## AgGaLa<sub>2</sub>Sb<sub>4</sub> (space group P-4m2, no. 115)
PET-OMAD-S (machine-learned potential) results
remark: doubtful: it relaxed to a cell whose proportions differ from the given one's by over 8%
volume: 25 Å³/atom

## PtSe<sub>4</sub>W (space group P2/m, no. 10), under 1.5 GPa
DFT (LDA) results
volume: 20 Å³/atom

## MgO<sub>3</sub>Ti (space group R3m, no. 160)
DFT-PBE results
m<sub>e</sub>*: 0.46 m₀

## Al3PAs2 (space group Imm2), -1% uniaxial strain along [010]
DFT-PBEsol results
calculated E<sub>g</sub>: 1.3 eV

## TiTa2MoCo8 (space group P3m1)
DFT-PBEsol results
theoretical density: 11.35 g/cm3
mean distance to the closest neighbouring atom: 2.442 Å
length of lattice vector a: 4.666 Å
c: 7.586 Å
⟨d⟩ from the Mo site to its 16 NNs: 2.756 Å

## Hf<sub>3</sub>S<sub>8</sub>Zr (space group P-4m2, no. 115)
DFT-PBE results
enthalpy of formation: -1.3 eV atom⁻¹

## HgS<sub>2</sub>Sn (space group P-6m2, no. 187)
rev-vdW-DF2 results
theoretical density: 4.988 g/cm3
mean distance to the closest neighbouring atom: 2.572 Å
length of lattice vector a: 4.128 Å
c: 17.30 Å
⟨d⟩ from the Hg site to its 3 NNs: 2.448 Å

## Al<sub>2</sub>CoCu<sub>2</sub> (space group R3m, no. 160), biaxial ε<sub>∥</sub> = +1%, (0001) plane
DFT-PBE results
near-Fermi-level density of states (DOS, window half-width ≈ 0.2 eV): 0.659 states/eV per atom
spin polarization around the Fermi energy: -36.62 %
maximum site-projected spin moment: 1.021 μ_B
strain energy per atom: 1.653 meV atom⁻¹
mean in-plane stress σ<sub>∥</sub> (positive = tensile): 2.119 GPa

## Sn2Ge3Se3Te2 (space group R3m), +2.4% uniaxial strain along [010]
DFT-PBEsol results
strain energy per atom: 2.985 meV atom⁻¹
uniaxial stress (tension positive): 1.606 GPa

## GeNi<sub>4</sub>Si<sub>3</sub> (space group Pm, no. 6), under 16 GPa
DFT-r2SCAN results
N(E<sub>F</sub>): 0.233 states/eV per atom

## rhombohedral As, uniaxial ε_[1-100] = +2.4%, ε<sub>⊥</sub> = 0
SevenNet-l3i5+D3(BJ) (machine-learned potential) results
lowest Γ-point phonon frequency excluding acoustic modes (imaginary reported as negative): 164.6 cm-1

## Al<sub>5</sub>Ga<sub>3</sub>N<sub>8</sub> (space group Cm, no. 8), biaxial ε<sub>∥</sub> = -1.5%, (001) plane
DFT-PBEsol results
length of lattice vector a: 20.68 Å
lattice parameter b: 3.092 Å
c: 5.475 Å
theoretical density: 4.472 g/cm3
mean distance to the closest neighbouring atom: 1.890 Å
smallest first-neighbour distance of aluminum: 1.878 Å